DFT results

BaPt (P6_3/mmc), r²SCAN geometry by r2SCAN+SOC => mean Fermi velocity 5.06 ×10⁵ m/s
Zr2PdH2 (I4/mmm), r2SCAN structure by DFT (PBEsol) => mean Fermi velocity 4.34 ×10⁵ m/s
YRh4B4 (P4_2/nmc), r²SCAN geometry by hybrid DFT (HSE06) => mean Fermi velocity 4.51 ×10⁵ m/s
ZrCd (P4/nmm), r²SCAN geometry by r2SCAN+SOC => mean Fermi velocity 5.66 ×10⁵ m/s
K6ZnBi5 (Pmmn), r2SCAN-relaxed structure, a < c < b by LAK (remark: without dispersion, so weakly bound layers or chains may lie too far apart; its Fermi surface is small, so slight doping could change this greatly) => mean Fermi velocity 3.61 ×10⁵ m/s
Ti3AuH3 (Pm-3n), r²SCAN geometry by DFT (r2SCAN) => mean Fermi velocity 3.80 ×10⁵ m/s
Ba3Ga2Al3 (P6_3/mmc), r²SCAN geometry by DFT (PBEsol) => mean Fermi velocity 3.96 ×10⁵ m/s
TiCuGe (Pnma), r2SCAN cell and atomic positions, with c > a > b by LAK => mean Fermi velocity 2.66 ×10⁵ m/s
Pt5GaP (P4/mmm), r²SCAN geometry by DFT (r2SCAN) (remark: the lattice has imaginary phonons at 295 K in one or more functionals) => mean Fermi velocity 6.77 ×10⁵ m/s
NaTl-type LiCd, r²SCAN geometry by hybrid DFT (HSE06) => mean Fermi velocity 12.4 ×10⁵ m/s
Y3Cu4Sn4 (Immm), r2SCAN-optimized geometry with lattice parameters a < b < c by r2SCAN+SOC => mean Fermi velocity 6.68 ×10⁵ m/s
Ta5Ni4P4 (I4/m), r2SCAN structure by r2SCAN+SOC => mean Fermi velocity 2.81 ×10⁵ m/s